| Compound | Space group | Theory | Remark | Result |
|---|---|---|---|---|
| V2SnO6 | P-31m | SevenNet-l3i5 (machine-learned potential) | - | elastic stiffness constant C11 195.7 GPa; elastic stiffness constant C12 247.9 GPa; elastic stiffness constant C13 138.3 GPa; elastic stiffness constant C33 225.2 GPa; elastic stiffness constant C44 35.67 GPa |
| CaRuC | P4/nmm, No. 129 | r2SCAN | doubtful | elastic stiffness constant C11 171.1 GPa; elastic stiffness constant C12 70.63 GPa; ν_VRH 0.241 |
| YVSe4 | I41/a | PBEsol | doubtful: the cell is unstable against strain in DFT | elastic stiffness constant C11 94.97 GPa; elastic stiffness constant C12 56.07 GPa; elastic stiffness constant C13 51.02 GPa; elastic stiffness constant C33 84.21 GPa; elastic stiffness constant C44 10.94 GPa |
| RbCl₃ | R-3m, No. 166 | LDA | - | elastic stiffness constant C11 13.84 GPa; elastic stiffness constant C12 12.98 GPa; elastic stiffness constant C13 11.59 GPa; elastic stiffness constant C33 19.28 GPa |